Computed values

According to the learned potential PET-OMATPES, at its own relaxed structure and not DFT's, Gd5Mg2Au10In3 (space group I4/mmm, tetragonal) has a volume in a learned potential, at its own relaxed structure of 21.27 Å³ per atom, a formation energy in a learned potential, at its own relaxed structures of -0.767 eV per atom and an energy above rivals in a learned potential, at its own relaxed structures of 16 meV per atom. At the r2SCAN level, BeH2 (space group I-42d, tetragonal) shows an energy of formation of -0.1 eV/atom. Experimentally, BeH2 (phase not stated) has a formation enthalpy of -19.3 kJ/mol. At the r2SCAN level, BaInO2F (space group Pmma, orthorhombic) shows a net moment of 0.0 μB/atom. At the r2SCAN+rVV10 level, Fr4Sb2S5 (space group Cm, monoclinic) shows a net moment of 0.0 μB/atom. At the r2SCANh level, TlScMo2O8 (space group P-3m1) shows a calculated least direct gap of 4.80 eV, a density of 4.36 g/cm³ and an energy above competing phases of 6 meV/atom. At the r2SCAN+rVV10 level, TeO2 (space group P-421m) shows a density of 5.23 g/cm³ and a cohesive energy of 3.83 eV/atom. Experimentally, TeO2 (P41212) has a cohesive energy of 3.57 eV per atom (heats of formation). Experimentally, TeO2 (paratellurite, P41212) has a density of 5.99 g/cm³ (298 K). At the PBE level, BeB4 (space group Pnnm, orthorhombic) shows a bulk modulus of 211 GPa. At the r2SCAN+rVV10 level, Ag2PdBr4 (space group C2/m, monoclinic) shows a volume of 26 Å³/atom.